Simulation summary

* Tm-doped m-Hf0.5Zr0.5O2 (P21/c), 6.25 cat% Tm, with 1.56% compensating O vacancies, stress-free, one quasi-random Hf15Zr15Tm2O63 cell: r²SCAN+rVV10 mean Bader charge of Tm 2.21 e, mean Bader charge of Hf 2.72 e, mean Bader charge of Zr 2.68 e, mean Bader charge of O -1.35 e